First-principles data

Within HSE06, Pb substituting for In in CuInSiTe4 (I-4) (1 in 5) (remark: doubtful: it includes the strain energy of another functional's geometry) is found to have a substitution energy of 1.22 eV.

zircon-type dysprosium orthovanadate was studied in HSEsol, where its largest spin moment on one atom equals 4.940 μB. In experiments on it, the ordered moment is 9 μB (for Dy, 1.85 K).

Zn replacing Al (ZnAl) (12-fold site) in Zr-Cu-Al compound ZrCu₄Al₈ (C2/m) (substitution level 1/16) was studied in HSE06, where its density of states within about 0.4 eV of the Fermi level equals 0.254 states/eV per atom.

Within PBEsol, Au4In4Te7Se (Cm) is found to have a hole mass (harmonic mean over directions) of 0.362 m_e and an energy of mixing from AuInTe2 and AuInSe2 in the I-42m structure of 2.899 meV/atom.

A neutral H interstitial in MoGaO4 (I41md) (36-atom cell, from the pure elements) was studied in r2SCAN, where its formation energy equals -0.13 eV.

The (001) surface plane of scandium iron telluride (Sc₄FeTe) (C2/c) (5.1 Å slab) was studied in HSE06, where its theoretical band gap equals 0.00 eV.

Within PBEsol, Zn substituting for Mg in MgCu5 (P6/mmm) (1 in 6) is found to have a density of states within about 0.4 eV of the Fermi level of 0.336 states/eV per atom.

Na substituting for V in VRh3 (Pm-3m) (1 in 8) was studied in r2SCAN, where its substitution energy equals 2.58 eV.

A sheet of Bi2Sb2Se3Te3 (P2/m) (2 layers) was studied in rVV10, where its cleavage energy equals 0.44 J/m².

Within BEEF-vdW, Ca2Nb4IrPt3 (Amm2) (remark: doubtful: it relaxed to a cell whose proportions differ from the given one's by over 8%) is found to have a formation energy of -0.35 eV per atom.

Within LDA, the Mn-Pd compound Mn₂Pd₃ (I4/mmm) (remark: not the ground state) is found to have a theoretical band gap of 0.00 eV.

Within PET-OMat-S (machine-learned potential), nickel bismuth selenide (NiBiSe) (P2₁3) is found to have a formation energy of -0.22 eV per atom.

Fe replacing Cu (FeCu) in Au-Cu compound Au₃Cu₂ (I4/mmm) (substitution level 1/10) was studied in r2SCAN+rVV10 (remark: doubtful: it includes the strain energy of another functional's geometry), where its substitution energy equals 0.57 eV.

Within MS1, a 2D sheet of diarsenic triselenide (P3̄m1) (3L) is found to have an electron affinity of 4.52 eV.

strontium chloride (SrCl₄) (P1̄) was studied in HSE06, where its volume equals 31.5 Å³ per atom.

A neutral Zn monovacancy (v_{Zn}) in V-Ru-Zn compound VRu₂Zn (Fm3̄m) (32-atom simulation cell, with respect to the elemental phases) was studied in r2SCAN+SOC, where its formation energy equals 2.73 eV.

Within optB88-vdW, HfNi9Si2 (P4/mmm) is found to have a density of states within about 0.4 eV of the Fermi level of 0.564 states/eV per atom.

Within r2SCAN+D3(BJ), Cl substituting for S in Hf2TiSSe5 (P3m1) (1 in 4) is found to have a substitution energy of 0.11 eV.

Within SevenNet-0+D3(BJ) (machine-learned potential), Sr2P2O7 (C2/m) is found to have a shear modulus (Hill average) of 22.97 GPa, a Young's modulus (Hill average) of 62.80 GPa, a Poisson's ratio (Hill average) of 0.367, a longitudinal speed of sound in a polycrystal of 5.540 km/s, a transverse speed of sound in a polycrystal of 2.541 km/s and an elastic Debye temperature of 347.1 K.

A neutral S monovacancy (v_{S}) (next to 2 Mo and 1 V) in vanadium rhenium molybdenum sulfide (V₂ReMoS₈) (Pmm2) (24-atom simulation cell, with respect to the elemental phases) was studied in vdW-DF-cx (remark: doubtful: it includes the strain energy of another functional's geometry), where its formation energy equals 3.41 eV.

the Nb-Au compound Nb₅Au (Cmmm) was studied in r2SCAN, where its lattice constant a equals 4.660 Å, its lattice constant b equals 13.47 Å, its lattice constant c equals 3.390 Å, its density equals 10.32 g/cm³, its mean distance to the nearest neighbour equals 2.797 Å and its shortest distance between two atoms equals 2.770 Å.

Within r2SCAN, Hg replacing Zn (HgZn) (site 1 of 2) in Hf-Au-Zn compound HfAu₅Zn₄ (P4/mmm) (substitution level 1/16) is found to have a substitution energy of 0.78 eV.

A neutral Hf monovacancy (VHf) in thallium lead hafnium selenide (Tl₂PbHfSe₄) (C2/c) (32-atom simulation cell, with respect to the elemental phases) was studied in optB88-vdW (remark: doubtful: it includes the strain energy of another functional's geometry), where its formation energy equals 6.84 eV.

Within r2SCAN, the (110) surface of Ta2WMo3N4 (P4mm) (6.4 Å film) is found to have a mean distance to the nearest neighbour of 2.108 Å, a distance between the film's outermost nuclei of 4.551 Å and a shortest distance between two atoms of 2.035 Å.

Within HISS, the (101) surface plane of Pd-Ag-Sn compound PdAgSn₄ (P4/mmm) (3.8 Å slab) is found to have a theoretical band gap of 0.00 eV.

Cs2CaCd2O4 (C2/m) was studied in HSE06, where its theoretical widest gap near the Fermi level equals 2.746 eV and its theoretical gap between filled and empty levels equals 2.746 eV.

Within r2SCAN, the (001) surface of TiTaO4 (P2/c) (10.0 Å film) is found to have a surface energy of 1.49 J/m².

vacancy-ordered double perovskite cesium hexachlorotellurate(IV) was studied in PET-MAD-S 1.6 (machine-learned potential), where its formation energy equals -1.55 eV per atom.

Within rVV10, a neutral Se monovacancy (VSe) in MoTaS₃Se (P3̄m1) (36-atom simulation cell, with respect to the elemental phases) is found to have a formation energy of 2.20 eV.

A neutral Ti antisite on the Pt site (TiPt) in Ti-Pt-Ni-Al compound Ti₂PtNiAl₂ (P6̄m2) (calculated in a cell of 36 atoms) was studied in r2SCAN, where its density of states within about 0.4 eV of the Fermi level equals 0.734 states/eV per atom.

Within r2SCAN+rVV10+SOC, a neutral Te antisite on the Br site (TeBr) in Tl₅Te₂Br (I4/mcm) (32-atom simulation cell, with respect to the elemental phases) (remark: doubtful: it includes the strain energy of another functional's geometry) is found to have a formation energy of 1.65 eV.

Within MS-B86bl, a film with its surfaces parallel to the (010) planes of Hf-Zr-Nb compound HfZr₃Nb (ca. 14 Å thick, in the ordered crystal's own setting, outermost Zr sites occupied by Ta) is found to have a work function of 3.91 eV.